Computed values

## interstitial O at the interfaces of SiO₂ on both polar surfaces of Al₀.₂₅Ga₀.₇₅N, 0.4 Å into the amorphous SiO2 from interface 2, the N face, (000-1), of Al0.25Ga0.75N against SiO2, bonded to 1 N + 1 Si at charge +1, bonded to 1 Al + 1 Ga + 1 Si at charge -2
TASK results
remark: one site in one model; a metastable level in HSE06; the same calculation in HSE06 missed its lab check
(0/-1) charge transition level above the VBM of Al₀.₂₅Ga₀.₇₅N: 2.81 eV

## N dangling bond (two Si back-bonds) carrying added F in the interface region of Si₃N₄ on polar Al₀.₂₅Ga₀.₇₅N, interface 2, Al₀.₂₅Ga₀.₇₅N (0001̄) (N face)/amorphous Si₃N₄, d = 1.8 Å into the Si₃N₄
TASK results
remark: one site in one model; a lower structure may be missing; the passivant doesn't stay bonded at the defect; the defect moves or rebonds away from this site; a nearby site is lower; a lower state of another sort isn't counted; the same calculation in HSE06 missed its lab check
(0/-2) charge transition level above the VBM of Al₀.₂₅Ga₀.₇₅N: 1.24 eV

## N on O's site near the interface of Al2O3 on Al0.25Ga0.75N(0001), 1.1 Å into the amorphous Al2O3 from interface 2, the N face, (000-1), of Al0.25Ga0.75N against Al2O3, at a site bonded to 3 Al
TASK results
remark: one site in one model; the same calculation in HSE06 missed its lab check
(+1/0) charge transition level above the VBM of Al₀.₂₅Ga₀.₇₅N: 0.12 eV
(0/-1) charge transition level above the VBM of Al₀.₂₅Ga₀.₇₅N: 1.59 eV